Simulation summary

DFT-HSE06 run on Cu₂SmLiP₂ (space group P3̄m1, trigonal) finished: intrinsic Seebeck coefficient at 300 K with DOS scattering = -8 μV K⁻¹, intrinsic Seebeck coefficient at 600 K with DOS scattering = -13 μV K⁻¹, intrinsic Seebeck coefficient at 900 K with DOS scattering = -14 μV K⁻¹